Computed values

According to PBE, C4 Fe4 Lu1 [P4_2/n, #86] has a volume of 9.5 A^3/atom.